First-principles data

* ZrHfS2Se2 (Pm), neutral H_i center, relative to the pure elements, supercell of 24 atoms: PBE (remark: doubtful: it includes the strain energy of another functional's geometry) defect formation energy 0.84 eV
* AlB2-type MgB2 (P6/mmm), Fe substituting for Mg, 1 in 8: r2SCAN (remark: doubtful: it includes the strain energy of another functional's geometry) substitution energy E_sub 0.86 eV
* lithium strontium titanium hydride (LiSrTiH6) (F-43m): PBEsol largest on-site spin moment 0.739 Bohr magnetons
* Ti3CN2 (P-3m1), neutral V_Ti center (next to 6 N), relative to the pure elements, supercell of 24 atoms: r2SCAN defect formation energy 4.07 eV